DFT results

Calculations on Cs2AuInH6 (space group Cm) with PBEsol (remark: without LO-TO splitting) yield a top optical phonon of 2040 cm-1.
Calculations on A15 Nb3Pt (space group Pm-3n, cubic) with LDA (remark: without LO-TO splitting) yield a top optical phonon of 290 cm-1.
With PBEsol, we obtain for Ru2IrSi3 (space group P4/mmm, tetragonal) (remark: without LO-TO splitting) a top optical phonon of 430 cm-1.
With PBEsol, we obtain for IrRhZnAl (space group F-43m, cubic) (-2.4% biaxial strain in (110), no Poisson relaxation) (remark: without LO-TO splitting) a top optical phonon of 360 cm-1.